{"compound": "Zr3NiRhAuZn3", "space_group": "#174", "method": "r2SCAN meta-GGA", "atomic volume [Å³ per atom]": 16.8}
{"compound": "TlBaTeBr", "space_group": "#166", "method": "r²SCAN shifted to the HSE06 gap + SOC", "long-wavelength refractive index": 2.46, "high-frequency dielectric constant": 6.06, "RI at 589 nm": 2.88, "birefringence Δn at long wavelengths": 0.068, "birefringence at 589 nm": 0.118, "photon energy at which the direct absorption coefficient reaches 1 μm⁻¹ [eV]": 2.22}
{"compound": "Ag2AlS3", "space_group": "#44", "method": "r2SCAN meta-GGA", "Ag-site V_zz [×10²¹ V/m²]": 4.09, "η of the EFG at Ag": 0.46, "Al-site V_zz [×10²¹ V/m²]": -0.84, "η of the EFG at Al": 0.31, "absolute value of the nuclear quadrupole coupling constant of aluminum [MHz]": 2.98, "highest Al NQR frequency [MHz]": 0.878}
{"compound": "HfGeS3", "space_group": "Pnma", "method": "r²SCAN+rVV10", "atomic volume [Å³ per atom]": 23.0}
{"compound": "EuV2O6(IO3)", "space_group": "#57", "method": "r2SCAN meta-GGA", "5p orbital population per I atom (occupied states)": 2.2, "barycentre of the filled part of the I 5p band referenced to the valence band edge E_v [eV]": -5.01, "2p orbital population per O atom (occupied states)": 4.8, "barycentre of the filled part of the O 2p band referenced to the valence band edge E_v [eV]": -2.29}
{"compound": "SrBiO3", "space_group": "R-3", "method": "r2SCAN meta-GGA", "imaginary dielectric function ε_2 (interband only) at 3 eV": 1.3, "imaginary dielectric function ε_2 (interband only) at 5 eV": 3.1}
{"compound": "Ca3ScRh8", "space_group": "#160", "method": "r2SCAN meta-GGA", "imaginary dielectric function ε_2 (interband only) at 3 eV": 12, "imaginary dielectric function ε_2 (interband only) at 5 eV": 5.7}
{"compound": "LiBa2IO6", "space_group": "#225", "method": "r²SCAN + SOC", "valence-band split-off energy [eV]": 0.018, "hole-band spin splitting [meV]": 0.00, "k-linear spin-splitting coefficient of the valence band [eV Å]": 0.00, "conduction-band spin splitting [meV]": 0.00, "k-linear conduction-band spin-splitting coefficient [eV Å]": 0.00}
{"compound": "Ni9IrGe2", "space_group": "#123", "method": "r2SCAN meta-GGA", "CIELAB lightness L*": 85, "CIELAB red-green coordinate a*": 0.00, "colour coordinate b*": 4, "colour coordinate C* (CIELAB)": 4}
{"compound": "MnCr2SnO6", "space_group": "#146", "method": "r²SCAN+U", "valence band effective density of states N_v at 300 K [per cm³]": 6e+20, "energy offset ΔE to the next same-spin valence band [eV]": 0.00, "energy spacing ΔE between the α- and β-spin valence-band tops [eV]": 0.49}
{"compound": "CaLa2Ni2", "space_group": "#127", "method": "r2SCAN meta-GGA", "unscreened plasma energy of the conduction electrons [eV]": 3.07, "lowest bare plasma energy over all polarisations [eV]": 3.01, "lowest plasmon energy [eV]": 10.37, "quasi-static Q_LSPR (−ε_1/ε_2) at 633 nm": 0.19, "solar energy absorption of an opaque layer [%]": 39, "luminous transmittance T_lum for a 10 nm thin film [%]": 24}
{"compound": "LiScPtIn", "space_group": "F-43m", "method": "r2SCAN meta-GGA", "wavelength at the reflectance minimum [nm]": 490, "reflectivity at the dip wavelength [%]": 43}
{"compound": "Y2SnF8", "space_group": "#12", "method": "r2SCAN meta-GGA", "E_above_hull [meV per atom]": 66, "cohesive energy E_c [eV atom⁻¹]": 5.54, "crystallographic density D_x [g/cc]": 5.10, "energy of formation including the spin-orbit interaction [eV atom⁻¹]": -3.849}
{"compound": "HoIr2Si2", "space_group": "#139", "method": "r2SCAN meta-GGA", "imaginary dielectric function ε_2 (interband only) at 0.5 eV": 20, "imaginary dielectric function ε_2 (interband only) at 0.75 eV": 23, "imaginary dielectric function ε_2 (interband only) at 1 eV": 23, "imaginary dielectric function ε_2 (interband only) at 1.25 eV": 27, "imaginary dielectric function ε_2 (interband only) at 1.5 eV": 18, "imaginary dielectric function ε_2 (interband only) at 2 eV": 15}
{"compound": "LaPd2Al2", "space_group": "I4/mmm", "method": "r2SCAN meta-GGA", "ω_p [eV]": 5.64, "Fermi-surface rms average of v_F [×10⁵ m/s]": 5.89, "λ × ρ_0 [×10⁻¹⁶ Ω m²]": 9.54, "min. plasma freq. [eV]": 3.53, "plasma frequency along the direction where it is highest [eV]": 6.44, "resistivity–mean free path product along the best axis [×10⁻¹⁶ Ω m²]": 7.27}
{"compound": "Ba2CuMgCr2F14", "space_group": "#15", "method": "r²SCAN+U", "Ba-site V_zz [×10²¹ V/m²]": -4.81, "η of the EFG at Ba": 0.60, "absolute value of the nuclear quadrupole coupling constant of barium [MHz]": 27.5, "highest Ba NQR frequency [MHz]": 14.5, "Cu-site V_zz [×10²¹ V/m²]": -22.7, "η of the EFG at Cu": 0.45}